Simulation summary

Crystal & Symmetry & Case & Method & Total magnetic moment change ΔM upon vacancy formation [Bohr magnetons] \\
\hline
Hf$_5$TiN$_6$ & C2/m, #12 & neutral vacancy on the N sublattice & r2SCAN & 0.00 \\